r2SCAN+rVV10 predicts that one Cr atom on a free-standing graphene membrane with a F-terminated nanopore made by removing one six-membered ring, with 6 rim atoms bearing one F each (where the atom settles on the sheet) (remark: this method missed its lab check) has an out-of-plane distance from the center plane of the sheet of 1.84 Å.
HSE06-D3//r2SCAN+rVV10 gives atomic O on H/Ge(111) with a single H bonded to each top Ge atom (coverage of 0.80 nm⁻²) (remark: not checked against measurements; at best metastable, as a reacted form is lower in r2SCAN+rVV10; a bond of the surface opens) an adsorption energy E_ads (negative = exothermic) of -4.33 eV and a binding energy relative to ½ O2 (negative = more stable than ½ O2) of -1.62 eV.
ωB97X-D3(BJ) gives the gas-phase silylation Pt(acac)2 + Si2H6 → Pt(SiH3)(acac) + SiH3OC(CH3)(CHC(CH3)(O)) (acac: acetylacetonate) (remark: a species has a lower, rearranged form) an entropy change of the reaction at 298 K and 1 bar of 61.4 J/(mol K) and a ZPE contribution to the enthalpy of reaction of -5.1 kJ mol⁻¹.
DFT-PBEsol predicts that the Zr monovacancy on the mixed Si–Zr termination of C49-phase ZrSi2(001) (bulk-terminated surface) (remark: not checked against measurements; its lowest form is Si vacancy plus Si on Zr's site; a lower form of the defect may exist; this ideal face wouldn't be stable in equilibrium) has an effective formation energy at 300 °C relative to the stoichiometric bulk crystal of 0.68 eV.
HSE06-D3//r2SCAN+rVV10 predicts that SiH4 adsorbed on hydroxylated wurtzite ZnO(0001), with 5.6 bridging OH per nm² (coverage 0.92 per nm², intact) (remark: not checked against measurements; the slab has an unscreened polarization field; at best metastable, as a reacted form is lower in r2SCAN+rVV10; a bond of the surface opens) has an adsorption energy E_ads (negative = exothermic) of -0.94 eV.
PBEsol on HSE06 geometries predicts that the complex formed by a substitutional S atom and a C interstitial defect in c-silicon (charge +1, spin 1/2, about Cs symmetry, nucleus: Si with 1 C at 1.89 Å and 3 Si at 2.35 to 2.43 Å, 1.89 Å from the atom with the most spin) (remark: another electronic state than HSE06's; the isotropic part lacks core polarization) has an A_iso(²⁹Si) of 4.30 MHz and an A_dip(²⁹Si) (A∥ = A_iso + 2A_dip) of 0.68 MHz.
r2SCAN+rVV10 predicts that OH substituting for N in freestanding monolayer h-BN has a stable defect charge q (E_F = midgap) of 0.00 e.
PBEsol on r2SCAN+rVV10 geometries predicts that a wurtzite GaN(0001) film sandwiched between O-terminated IrO2(101) electrodes under short-circuit conditions (rutile IrO2 strained onto a monodomain film 8 cation planes thick) (remark: not checked against measurements; the electrode is strained by up to 5.6%; an interface reacted) has an E_⊥ in the film (normal to the film plane, negative if opposing P) of 3.3 MV/cm.
transition-state theory on r2SCAN+rVV10 gives the reaction PH2C(CH3)3(g) → PHC(CH3)3* + H* (dissociative adsorption; PHC(CH3)3 goes to the In atom and H to the P atom) at two top atoms that surface each other across a trough (bare In and bare P) on adsorbate-free InP(110) (1.47 nm² supercell) (remark: this method missed its lab check on barriers) a log10 of the rate constant (s⁻¹) for reaction from the adsorbed state at 400 °C of 8.3, a log10 of the rate constant (s⁻¹) for reaction from the adsorbed state at 550 °C of 9.1 and a log10 of the rate constant (s⁻¹) for reaction from the adsorbed state at 700 °C of 9.7.
DD-PBE0 predicts that H interstitial in amorphous InGaZnO4 (cooling rate 3 K/ps) (mean over samples) (remark: a learned potential made the glass; the activation energy is too high, to judge by measurements) has a long-range migration enthalpy E_m from the ground-state site, q = +1 of 1.32 eV.
r2SCAN+rVV10 predicts that a surface Ni atom (bonded to 6 Al and 3 Ni, and to N of the adsorbate; 0.1 Å below the adsorbate-free surface's top heavy atom; one of 2 alike) beside adsorbed atomic N on pristine NiAl(110) (surface coverage 1.08 nm⁻²) (remark: a bond of the surface opens) has a minimum bond distance r_min(Ni–Al) of 2.31 Å, a longest Ni–Al bond length of 2.65 Å, a shortest Ni–Ni bond length of 2.53 Å, a longest Ni–Ni bond of 2.86 Å and a Ni–N bond length to the adsorbate of 1.86 Å.
rev-vdW-DF2 gives CH2CH adsorbed on W(110) a q_ads (Bader) of -1.07 e, a work function shift on adsorption at 1 adsorbate per 1.14 nm² of -0.33 eV and a largest harmonic frequency of the adsorbed species of 2950 1/cm.